When Ge₂SbGaTe₅ (P3m1, #156) ((0001) in-plane biaxial strain of +1%) is calculated with vdW-DF-C09, the strain energy Es is 1.405 meV per atom and the avg. in-plane stress (+ = tension) is 0.681 GPa.
We ran GGA-PBE on ordered Al₀.₇₅In₀.₂₅N (Pm3̄m, #221) (remark: doubtful) and found that its hole effective mass mh* harmonically averaged over directions is 0.416 m_e.
When ZrTaN₂ (P6̄m2, #187) (at 2 GPa) is calculated with LDA, the density of states within about 0.2 eV of the Fermi energy is 0.358 states/eV per atom and the mean magnitude of the group velocity on the Fermi surface is 4.561 10⁵ m/s.
We ran PET-MAD-S 1.6 (machine-learned potential) on Pb₅SnS₃Se₃ (Cm, #8) and found that its formation enthalpy is -0.64 eV per atom.